Calculations on a Co interstitial in 2H-MoSe2 (space group P6_3/mmc) (chemical potentials referenced to the elemental phases) with HSE (remark: a lower state may be missing; a hybrid suits this metal reservoir poorly; not checked against measurements) yield a formation energy with Fermi level in mid gap of 1.18 eV, a most stable charge with Fermi level in mid gap of 1 e, a formation energy with Fermi level at valence band top (charge +1) of 0.47 eV, a formation energy with Fermi level at valence band top (charge 0) of 1.57 eV and a formation energy with Fermi level at valence band top (charge -1) of 2.88 eV.
With HSE, we obtain for an indium dangling bond with two P neighbours and one O neighbour plus an added H atom, near an Al2O3/InP(001) (In-terminated) interface (bottom cation-terminated (001) InP/Al2O3 interface #2, site 0.3 Å into InP) (remark: one site in one model; the defect moves or rebonds away from this site; a lower structure may be missing; a form with H as a separate proton is probably lower; not checked against measurements) a binding energy (positive if bound) relative to a free H atom (Fermi level at the VBM of InP) of 1.02 eV.
With r²SCAN, we obtain for the recoil ejection of HfF from the surface of bare a-HfO2 modified by 2:1 F-for-O replacement (10.0/nm²) (outward-normal kick to the whole HfF group incl. shared ligands, 3 Hf-O, 2 Hf-F and 1 F-Hf bonds to the surface, Hf 3.39 Å below the highest atom, 1.19 nm² cell, 0 K) (remark: a learned potential made the glass) a mean Bader charge of the F bonded to it (before the kick) of -0.76 e, a mean Bader charge of the Hf bonded to it (before the kick) of 2.80 e and a mean Bader charge of the O bonded to it (before the kick) of -1.30 e.
Calculations on an O atom (of a hydroxyl; neighbours In at 2.25 Å (which has 5 O), In at 2.27 Å (5 O), In at 2.51 Å (7 O); H at 0.979 Å; 0.98 Å from the defect) at interstitial H (charge +1; as a hydroxyl; nearest metals Zn at 2.5 Å, In at 2.5 Å, In at 2.8 Å, In at 2.9 Å and Ga at 2.9 Å) in a-InGaZnO (In:Ga:Zn = 3:1:2) with r²SCAN with half a core hole (remark: such values missed their lab check; a learned potential made the glass) yield a shift of the onset of the O K-edge absorption (relative to the same atom without the defect) of 2.01 eV and a shift of the centroid of the O K-edge absorption (relative to the same atom without the defect) of 1.15 eV.
With r²SCAN+rVV10, we obtain for Sn(NMe2)4 adsorbed on hydroxylated β-Ga2O3(010), with 5.8 terminal OH and 5.8 bridging OH per nm² (molecular adsorbate, areal density 0.73 nm⁻²) a net Bader charge on the adsorbate of 0.13 e and a vacuum level shift on adsorption of -0.37 eV.
Calculations on Ti-site Co in anatase TiO2 (space group I4_1/amd) (net magnetization 3 μB (q = 0), 4 μB (q = -1), metastable geometry for q = 0) with r²SCAN (remark: the same atoms are lower as another defect; a lower electronic state was found; the carrier changes its orbital on the way; the host also self-traps holes; from an extrapolated curve; such barriers missed their lab check, and real ones can be far lower) yield a classical capture barrier from the configuration-coordinate curves (hole capture at charge -1) of 0.00 eV.
Calculations on the reaction AlMe2Cl → AlMeCl* + Me* (dissociative adsorption) on bare Si(100) surface, p(2×2) buckled-dimer reconstruction (1.18 nm² supercell) with r²SCAN+rVV10 (remark: not checked against measurements) yield an adsorption energy before reaction (negative if bound) of -2.00 eV, a reaction energy (from the separated reactants to the product) of -2.55 eV and a reaction energy (from the separated reactants to the product, at the best site found) of -2.87 eV.
With HSE, we obtain for migration of the Co interstitial in zincblende BAs (path: the lowest for long-range travel, charge 0) (remark: not checked against measurements) a migration barrier of 1.42 eV, a migration volume (positive if pressure raises the barrier) of 3.8 Å³, a slope of the migration barrier with tensile biaxial strain in the (001) plane (minimum over orientations) of -65 meV/%, a slope of the migration barrier with tensile biaxial strain in the (001) plane (maximum over orientations) of -47 meV/%, a slope of the migration barrier with tensile strain under uniaxial stress along [110] (minimum over orientations) of -57 meV/% and a slope of the migration barrier with tensile strain under uniaxial stress along [110] (maximum over orientations) of 11 meV/%.
Calculations on Rh(acac)(CO)2_ad → Rh(CH3C(O)CHC(CH2)O)(CO)2_ad + H_ad on rhodium (111) bearing 6.4 preadsorbed CH3 per nm² (1.57 nm² cell, acac: acetylacetonate) with optB88-vdW//rev-vdW-DF2 (remark: the same calculation in rev-vdW-DF2 missed its lab check on clean surfaces' barriers; the barrier may be too high, as the path starts above the reactants' lowest state; any barrier to entering the layer is left out) yield an energy of the transition state relative to the gas-phase reactant of -1.34 eV.
With PBEsol on HSE06 geometries, we obtain for Al-site Zn neighboring a H interstitial in α-Al2O3 (charge +2, spin 1, about C1 symmetry, nucleus: Al with 6 O at 1.82 to 2.00 Å, 3.25 Å from the atom with the most spin) (remark: the isotropic part lacks core polarization) an isotropic ²⁷Al hyperfine coupling a of -9.66 MHz and an axial ²⁷Al hyperfine coupling b (A∥ = a + 2b) of 0.32 MHz.
With DD-PBE0 on HSE06 geometries, we obtain for Si-site Sn neighboring a Li interstitial in quartz (SiO2) (space group P3_221) (charge 0, spin 1/2, about C1 symmetry, nucleus: O with 1 Si at 1.59 Å and 1 Sn at 1.96 Å, 1.96 Å from the atom with the most spin) an isotropic ¹⁷O hyperfine coupling a of -77.3 MHz, an axial ¹⁷O hyperfine coupling b (A∥ = a + 2b) of -16.7 MHz, a quadrupole coupling eQVzz/h of ¹⁷O of -4.40 MHz and a net spin on the atom (in its Voronoi cell) of 0.098 electrons.
Calculations on an uncharged 180° domain wall in an SnS-type monolayer of SnGeS2 (Ge and S above, Sn and S below) (started between two rows, two walls per 6 cells) with r²SCAN+rVV10 (remark: not checked against measurements; the wall may be at a saddle, and functionals differ widely) yield a wall energy (negative if stripes are preferred) of 120.50 meV/Å and a peak polar displacement between the walls as a share of the uniform layer's of 1.03.